Computed values

Q: What does PBEsol give for Cl_{C} in ordered Hf₀.₅Zr₀.₅C (space group R3̄m, no. 166) (1 in 14) (remark: doubtful)?
A: The substitution energy is 0.09 eV.

Task: estimate the PET-OMAD-S (machine-learned potential) result for Mg_{Ti} (site 2 of 3) in ordered Zr₀.₂₅Ti₀.₇₅Si (space group Pm, no. 6) (1 in 12).
Answer: substitution energy 2.18 eV